Q: What does DFT-HSE06 give for Cu2AgSbTe4 in I-42m, #121 (remark: doubtful)?
A: The theoretical band-gap energy is 0.3 eV.

Task: estimate the rev-vdW-DF2 result for Mo2VS3Se3 in Cm.
Answer: near-Fermi-level density of states (DOS, window half-width ≈ 0.2 eV) 0.425 states/eV per atom

Task: estimate the DFT-PBEsol result for Al2MgTe4 in Ama2, #40 (using the MgGa2Te4 cell parameters).
Answer: theoretical minimum direct energy gap 1.040 eV

Task: estimate the DFT-HSE06 result for InAl2GaSb3As in Pm (+1% biaxial strain in the (001) plane).
Answer: theoretical band-gap energy 0.2 eV

Task: estimate the DFT-PBEsol result for Ag4Ir5 in I4/mmm (on the lattice of Ag4Cu5).
Answer: near-Fermi-level density of states (DOS, window half-width ≈ 0.2 eV) 0.729 states/eV per atom

Task: estimate the DFT-PBEsol result for Cu4Ag3Rh in I4/mmm, #139.
Answer: crystallographic density D_x 10.38 g/cm3, average distance from each atom to its closest neighbor 2.602 Å, cell length a 4.036 Å, lattice parameter c 13.37 Å and average Ag-site bond length (12 nearest neighbors) 2.705 Å

Q: What does SevenNet-0+D3(BJ) (machine-learned potential) give for Ga4TeSeS2 in P1, #1?
A: The shear modulus (VRH average) is 10.86 GPa, the modulus of elasticity (Hill average) is 28.53 GPa, the Hill-averaged Poisson ratio is 0.313, the longitudinal wave velocity of the polycrystalline aggregate is 2.929 km/s, the polycrystalline transverse sound velocity is 1.527 km/s and the Debye characteristic temperature from elastic data is 175.2 K.

Q: What does HSE06+BSE give for Cd7HgS6Se2 in P3m1, #156?
A: The median optical excitation energy is 4.519 eV.

Task: estimate the vdW-DF-C09 result for α-Ta2C in P-3m1, #164.
Answer: near-Fermi-level density of states (DOS, window half-width ≈ 0.2 eV) 0.245 states/eV per atom

Q: What does DFT-r2SCAN give for L12 Al3Pu?
A: The formation energy per atom is -0.4 eV/atom.
Experimentally, Al3Pu (phase not stated) has a formation enthalpy of -180.8 kJ/mol.

Task: estimate the MACE-MPA-0 (machine-learned potential) result for Zn5CdCuO7 in R3m, #160 (remark: without LO-TO splitting).
Answer: maximum zone-center phonon frequency (no LO-TO splitting) 514 cm⁻¹

Task: estimate the rVV10 result for V5Te2 in I4/mmm (on the lattice of V5Se2).
Answer: theoretical band-gap energy 0.0 eV

Task: estimate the PBEsol+DMFT result for Al4Pt2V in R-3m, #166 (+1% uniaxial deformation along [1-100]) (remark: not the ground state).
Answer: maximum long-time d-shell magnetic moment in the paramagnetic phase 2.493 Bohr magnetons and largest instantaneous d-shell magnetic moment 2.908 Bohr magnetons

Task: estimate the PET-OMat-S+D3(BJ) (machine-learned potential) result for C6H8N2O2 in P2_1/c, #14 (at 4.5 gigapascals).
Answer: lowest optical phonon frequency at Γ (imaginary shown as negative) 83.76 cm⁻¹

Q: What does DFT-PBEsol give for Co2ZrP2 in I4/mmm, #139?
A: The atomic volume is 12 Å3/atom.

Q: What does DFT-r2SCAN give for Hg2SiSe4 in I-42m, #121?
A: The m_h* (harmonic average over directions) is 0.570 m_e, the shear modulus (VRH average) is 13.51 GPa, the modulus of elasticity (Hill average) is 35.44 GPa, the elastic tensor component C11 is 43.52 GPa and the elastic tensor component C12 is 19.55 GPa.

Q: What does PBEsol+DMFT give for GaCo2Mg2 in Immm, #71 (using the Mg2Pd2Ga cell parameters)?
A: The maximum long-time d-shell magnetic moment in the paramagnetic phase is 0.660 Bohr magnetons, the largest instantaneous d-shell magnetic moment is 1.474 Bohr magnetons and the QP mass enhancement is 2.233.

Task: estimate the DFT-PBEsol result for HgSnSe2 in P4/mmm, #123.
Answer: formation energy per atom -0.3 eV/atom

Q: What does DFT-r2SCAN give for NbTaK2O6 in Cm, #8 (+2% uniaxial deformation along [001], cell otherwise fixed) (remark: doubtful)?
A: The m_h* (harmonic average over directions) is 1.676 m_e.

Task: estimate the rev-vdW-DF2 result for PbGe3Se6 in Pm (+6.75% shear strain between [100] and [010]) (remark: doubtful: it relaxed to a cell whose proportions differ from the given one's by over 8%).
Answer: near-Fermi-level density of states (DOS, window half-width ≈ 0.2 eV) 0.404 states/eV per atom, strain energy per atom 6.180 meV atom⁻¹ and shear stress σ_s 1.312 GPa

Task: estimate the DFT (LDA) result for Pb2ZnCdCs4 in C2/m, #12.
Answer: theoretical minimum direct energy gap 0.175 eV

Q: What does DFT-HSE06 give for BiMnO4 in I4_1/amd, #141 (moments aligned ↑↑↓↓)?
A: The maximum spin magnetic moment on a single atom is 1.843 Bohr magnetons and the relative total energy (ferromagnetic start = 0) is -1.524 meV per Mn atom.

Task: estimate the DFT-r2SCAN result for SnNi3Au3In3 in P3m1.
Answer: atomic volume 19 Å3/atom

Task: estimate the MS2 result for Zn3STe2 in C222, #21 (remark: doubtful: it includes the strain energy of another functional's geometry).
Answer: formation energy per atom -0.3 eV/atom

Q: What does DFT-PBEsol give for V3Se4 in P-1, #2 (-0.75% uniaxial deformation along [001])?
A: The magnetic moment is 0.0 μB/atom.

Q: What does DFT (LDA) give for SbSeBr in P3m1, #156 (ordering with P3m1 symmetry, 38% of pairs unlike)?
A: The theoretical band-gap energy is 0.7 eV.
Measurements on SbSeBr (SbSI type, Pnma) find a band gap of 1.84 eV.

Task: estimate the DFT-r2SCAN result for ZnHgMgS3 in Imm2, #44.
Answer: m_h* (harmonic average over directions) 0.470 m_e

Task: estimate the DFT-PBEsol result for Al3CuCo3Ir in P4mm, #99.
Answer: formation energy per atom -0.3 eV/atom

Task: estimate the r²SCAN+SOC result for Sc3PtAu2 in P4/mmm.
Answer: near-Fermi-level density of states (DOS, window half-width ≈ 0.2 eV) 0.579 states/eV per atom

Task: estimate the PET-OMat-S (machine-learned potential) result for Al2La4O in I4/mmm, #139 (shear strain of +3.6% between the [110] and [001] directions).
Answer: strain energy per atom 1.203 meV atom⁻¹ and shear stress σ_s 0.332 GPa

Q: What does HISS give for C4H5BrClN3 in P-1, #2 (at 1 gigapascals)?
A: The theoretical minimum direct energy gap is 3.726 eV.

Task: estimate the DFT-PBEsol result for AgRu2Co in P4/mmm, #123 (using the CoRu2Cu cell parameters) (remark: doubtful).
Answer: magnetic moment 0.2 μB/atom